[r²SCAN] Sn2O (P-3m1) (remark: without LO-TO splitting): maximum zone-center phonon frequency (no LO-TO splitting) = 161 cm⁻¹
[SevenNet-l3i5 (machine-learned potential)] InY2O (R-3m) (remark: without LO-TO splitting): maximum zone-center phonon frequency (no LO-TO splitting) = 243 cm⁻¹
[PET-OMat-S (machine-learned potential)] Mg2LaCu2 (I4/mmm) (remark: without LO-TO splitting): maximum zone-center phonon frequency (no LO-TO splitting) = 288 cm⁻¹
[SevenNet-0 (machine-learned potential)] Cu2IrMn (I4/mmm) (remark: without LO-TO splitting): maximum zone-center phonon frequency (no LO-TO splitting) = 213 cm⁻¹
[r²SCAN] CaPb2S3 (P-3m1) (remark: without LO-TO splitting): maximum zone-center phonon frequency (no LO-TO splitting) = 268 cm⁻¹
[r²SCAN] ordered InP0.5As0.25Sb0.25 (P3m1), pressure: 1 GPa (remark: without LO-TO splitting): maximum zone-center phonon frequency (no LO-TO splitting) = 325 cm⁻¹
[PET-OMat-S (machine-learned potential)] ordered Hg0.4Cd0.6S0.8Se0.2 (R3m), under biaxial strain of +3% in the (0001) plane (remark: without LO-TO splitting): maximum zone-center phonon frequency (no LO-TO splitting) = 265 cm⁻¹
[r²SCAN] Al3NiLa4 (Pmm2), in the La4NiGa3 lattice (remark: without LO-TO splitting): maximum zone-center phonon frequency (no LO-TO splitting) = 358 cm⁻¹
[PBEsol] TlSe-type In0.5Ga0.5Te (I4/mcm), under biaxial strain of +2% in the (110) plane (remark: without LO-TO splitting): maximum zone-center phonon frequency (no LO-TO splitting) = 214 cm⁻¹
[r²SCAN] AuRhIr2Ba2B4 (C222) (remark: without LO-TO splitting): maximum zone-center phonon frequency (no LO-TO splitting) = 638 cm⁻¹
[r²SCAN] IrRbS2 (R-3m) (remark: without LO-TO splitting): maximum zone-center phonon frequency (no LO-TO splitting) = 346 cm⁻¹
[PET-OMat-S (machine-learned potential)] ordered AlP0.75As0.25 (I-42m) (remark: without LO-TO splitting): maximum zone-center phonon frequency (no LO-TO splitting) = 421 cm⁻¹